Task: estimate the r²SCAN+U result for NiScRhO₅ [Cc, monoclinic].
Answer: maximum on-site magnetic moment 1.34 Bohr magnetons, volume magnetization μ0M 0.00 T and unsigned degree of spin polarisation at EF 83 %

Task: estimate the HSE06 hybrid DFT result for SmFeO₃ [R3c, rhombohedral] (remark: 4f levels left out).
Answer: calculated direct band gap 3.84 eV
In the lab, SmFeO3 (Pnma) shows an optical gap of 2.06 eV.

Q: What does r²SCAN+rVV10 give for AlC [P63/mmc]?
A: The mean atomic volume is 11.4 A^3/atom.

Q: What does r2SCAN meta-GGA give for the (10-1) surface of K₁₄(TeSe₂)(PO₄)₄ [P1, triclinic] (remark: perhaps lowered by a distortion)?
A: The surface energy γ is 0.32 J m-2.

Q: What does r²SCAN+rVV10 give for Mo₃PN₄ [R3m, rhombohedral]?
A: The enthalpy of formation is -0.63 eV atom⁻¹.

Q: What does r2SCAN meta-GGA give for Ti₈N₉ [P-3m1, trigonal] (nonmagnetic calculation)?
A: The mean atomic volume is 10.2 A^3/atom.

Task: estimate the r²SCAN+D4 result for CdGaBiSe [P6₃mc, hexagonal].
Answer: net spin moment 0.00 μB/atom

Task: estimate the r²SCAN+rVV10 result for SnSi₂O₅ [C2, monoclinic].
Answer: enthalpy of formation -2.63 eV atom⁻¹